Calculated properties

According to rev-vdW-DF2, CHOH* on CO-precovered Mo(110), 10.7 CO nm⁻² (1.12 nm² cell) (remark: this method missed its lab check on clean surfaces) has a formation energy w.r.t. CH4(g) + H2O(g) + H2(g) of 1.74 eV.

At the DFT-r2SCAN level, near-interface oxygen vacancy in a-HfO2/a-Al2O3 (1.9 Å into the amorphous HfO2 from interface 1, at a site bonded to 3 Hf, Fermi level at the VBM of amorphous HfO2, against O2 molecules) (remark: one site in one model; the defect moves or rebonds away from this site; a lower structure may be missing; not checked against measurements) shows a formation energy (q = +2) of -1.15 eV.

At the r2SCAN+rVV10//rev-vdW-DF2 level, SiH2CH3 adsorbed on Si/Ti-terminated C54-TiSi2(131) (axes a < b < c) (remark: the same calculation in rev-vdW-DF2 missed its lab check) shows a formation energy w.r.t. CH4(g) + SiH4(g) + H2(g) of -1.40 eV.

At the DFT-HSE06 level, interstitial O near the interface of amorphous Al2O3 on amorphous SiO2 (0.1 Å into the amorphous SiO2 from interface 2, bonded to 1 Al + 1 O at charge +1, bonded to 3 Al at charge -2, Fermi level at the VBM of amorphous Al2O3, against O2 molecules) (remark: one site in one model; not converged with the cell's size; not checked against measurements) shows a formation energy (q = +1) of -0.65 eV.

At the HISS level, amorphous indium gallium oxide (1:5 In:Ga) with one O replaced by N (at an O site originally bonded to Ga at 1.84 Å, Ga at 1.91 Å, Ga at 1.95 Å, Fermi level at the conduction band minimum, against ½N2 and ½O2) (remark: a learned potential made the glass; not checked against measurements, and a related check on crystals missed; a single hole may be bound too weakly; one site in one model) shows a defect formation energy, q = 0 of 4.59 eV.

According to r2SCAN+rVV10//rev-vdW-DF2, CN on Al/Ir-terminated IrAl(110) with 15.6 preadsorbed Al atoms/nm² (1.02 nm² cell) (remark: the same calculation in rev-vdW-DF2 missed its lab check on clean surfaces; the surface itself rearranges) has a formation energy w.r.t. CH4(g) + NH3(g) + H2(g) of 3.06 eV and a ΔΔE_ads vs. clean surface (positive = weaker binding) of 0.67 eV.

According to HISS, interstitial H near the SiO2/Si0.5Ge0.5(001) interface, with the Si0.5Ge0.5 strained to Si (1.1 Å into the amorphous SiO2 from interface 2, bonded to 1 O at charge +1, bonded to 1 Si at charge -1, Fermi level at the VBM of Si0.5Ge0.5, against H2 molecules) (remark: one site in one model; its rebonding leaves an atom further out short of a bond; not checked against measurements) has a formation energy (q = 0) of 1.20 eV.

According to HISS, Hf-on-Zn substitutional defect near the amorphous HfO2/amorphous InGaZn4O7 heterointerface (4.1 Å into the amorphous InGaZn4O7 from interface 1, at a site bonded to 4 O, Fermi level at the VBM of amorphous InGaZn4O7, against hcp Hf and hcp Zn) (remark: one site in one model; a hybrid's energy for a metal is a doubtful reference; not checked against measurements) has a formation energy (q = +2) of -10.87 eV.